Calculated properties

- Y-doped wurtzite AlN with Y on 8.33% of cation sites, filling adjacent (0001) planes one after another, stress-free, Al44Y4N48 cell, uniform polarization reversal through the layered hexagonal structure: r²SCAN+rVV10 half the switched polarization along c 129.1 μC/cm2, average relative displacement of anions and cations on polarization reversal 1.192 angstrom, effective anion charge averaged over the switching path -2.95 e